Task: estimate the r²SCAN result for a neutral V<sub>As</sub> center (next to 4 In) in ordered In<sub>0.4</sub>Al<sub>0.6</sub>P<sub>0.2</sub>As<sub>0.8</sub> [R3m] (40-site supercell, all Δμ = 0 relative to the elemental phases) (remark: doubtful).
Answer: formation energy E<sub>f</sub> 2.5 eV

Q: What does TASK give for the (100) face of HfZrBi [Pnma] (11.2 Å thick film)?
A: The E<sub>vac</sub> − E<sub>F</sub> is 2.7 eV.

Q: What does r²SCAN give for the (100) surface of Pt8Ag [I4/mmm] (15.1 Å film)?
A: The surface energy γ is 1.9 J m⁻².

Q: What does HSE06 give for the (11-20) surface of YHf2N3 [P-3m1] (9.7 Å film)?
A: The calculated electronic band gap is 0.0 eV.

Q: What does r²SCAN give for the (11-20) face of CsMoTeO<sub>6</sub> [P312] (10.7 Å thick film) (remark: doubtful: the cells may differ in a second way, such as a distortion that only some of them made, so their differences needn't come from the stated change)?
A: The calculated electronic band gap is 2.9 eV.

Q: What does PBEsol give for an In<sub>Mg</sub> center in ordered Mg<sub>0.25</sub>Cd<sub>0.25</sub>Zn<sub>0.5</sub>Se [Pmm2] (1-in-4 replacement)?
A: The substitutional energy is 2.3 eV.

Q: What does r2SCAN+D3(BJ)-ATM give for a neutral V<sub>Cd</sub> center (site 2 of 3) in Cd<sub>3</sub>Hg<sub>3</sub>S<sub>5</sub>Se [P1] (36-site supercell, all Δμ = 0 relative to the elemental phases)?
A: The formation energy E<sub>f</sub> is 3.7 eV.

Q: What does PET-MAD-S 1.6 (machine-learned potential) give for a neutral Se<sub>Mo</sub> center (next to 6 S) in ordered MoVS<sub>2.5</sub>Se<sub>1.5</sub> [Pm] (24-site supercell, all Δμ = 0 relative to the elemental phases) (remark: doubtful: it includes the strain energy of another functional's geometry)?
A: The formation energy E<sub>f</sub> is 5.7 eV.

Q: What does r²SCAN give for the (010) face of PtNiCu<sub>6</sub> [C2/m] (9.1 Å thick film)?
A: The average nearest-neighbor distance ⟨d<sub>NN</sub>⟩ is 2.479 angstrom, the film thickness measured between the outermost atomic centers is 7.332 angstrom and the shortest interatomic distance is 2.444 angstrom.

Q: What does HISS give for the (100) face of Rh<sub>2</sub>PtIn [I4/mmm] (8.0 Å thick film)?
A: The electronic density of states near the Fermi level (within about 0.2 eV) is 0.519 states/eV per atom.

Task: estimate the PET-OMat-S (machine-learned potential) result for a Hg<sub>In</sub> center in Zr<sub>5</sub>InPb<sub>3</sub> [P6<sub>3</sub>/mcm] (1-in-4 replacement).
Answer: substitutional energy 0.1 eV

Task: estimate the LDA result for NiCu<sub>4</sub>Ag<sub>2</sub>Zn [P4/mmm] (remark: doubtful: it includes the strain energy of another functional's geometry).
Answer: E<sub>f</sub> 0.1 eV atom⁻¹

Task: estimate the HSE06 result for an In<sub>Au</sub> center in Sr<sub>3</sub>Au<sub>2</sub> [R-3] (1-in-12 replacement).
Answer: electronic density of states near the Fermi level (within about 0.4 eV) 0.601 states/eV per atom

Task: estimate the HSE06 result for the (100) face of ordered CuIn<sub>0.5</sub>Al<sub>0.5</sub>Te<sub>2</sub> [I-4] (15.2 Å thick film).
Answer: calculated smallest valence-to-conduction band gap at the same k-point 1.772 eV

Q: What does HSEsol give for the (10-11) face of Y<sub>4</sub>RuIr<sub>2</sub> [R-3m] (8.1 Å thick film)?
A: The electronic density of states near the Fermi level (within about 0.2 eV) is 0.489 states/eV per atom.

Task: estimate the r²SCAN result for the (100) face of Ta<sub>2</sub>Mo [C2/m] (4.0 Å thick film).
Answer: E<sub>vac</sub> − E<sub>F</sub> 4.1 eV